Simulation summary

1. La4AgAuCu2Se8 (P2), +3% uniaxial strain along [010]: PBE+D3(BJ) theoretical electronic band gap 1.09 eV
2. SrZnSi2O6 (C2/c): rigid-ion Morse (force field) bulk modulus B 110 GPa